First-principles data

H-covered Si(110) with one adatom bound to each topmost Si, etch step (*Si)SiF3 + HCl(g) → *SiH + SiClF3(g) (HCl breaking the last Si-Si back bond; once the site has reacted with 2 HF), 1.25 nm² cell | HSE06-D3(BJ)//r2SCAN+rVV10 (remark: r2SCAN+rVV10 missed its lab check on barriers; a lower path may exist; may include the relief of strain in an etched pit) | reverse activation barrier with respect to the adsorbed final state 4.80 eV
otherwise H-covered diamond(001)-2×1, reaction BH2* → BH* + H* (decomposition of an adsorbed fragment; the group's H moves to a surface C atom that is bonded to its site) at the two atoms of one dimer (C-BH2 and bare C), 1.01 nm² cell | rev-vdW-DF2//r2SCAN+rVV10 (remark: r2SCAN+rVV10 missed its lab check on barriers; other bonds change too; the surface rearranged as it relaxed) | reverse reaction barrier 0.72 eV
regular Al-O bond near the interface of amorphous Al₂O₃ on SnO(001), 0.4 Å into the amorphous Al2O3 from interface 1, total charge 0, reaction: Al-O + H2 → Al-H + H-O | HSE06+D3(BJ) (remark: one path at one site in one model; an end point may not be fully relaxed; may include a change elsewhere in the stack; the products have a lower arrangement; not checked against measurements) | activation energy of the reverse reaction 0.39 eV | reaction energy -0.03 eV
amorphous SiO₂ surface with an OH density of 4.1 nm⁻², etch step (*O)SiF3 + HF(g) + NH3(g) → *OH + NH3(g) + SiF4(g) (HF breaking the last Si-O back bond, with NH3 as the proton's relay; once the site has reacted with 1 HF), at a site where one Si atom starts bonded to F at 1.56, F at 1.57, F at 1.57, O at 1.59 Å, 1.45 nm² cell | RPBE//r2SCAN+rVV10 (remark: r2SCAN+rVV10 missed its lab check on barriers; a barrierless path may exist; a higher saddle may lie on the way; one patch of a glass that a learned potential made; one site of one small amorphous model; the product is barely a minimum; the saddle covers only a later part of the step; the saddle covers only part of the step; the surface is metastable, as it has a lower form) | reverse barrier height referenced to the adsorbed products 0.07 eV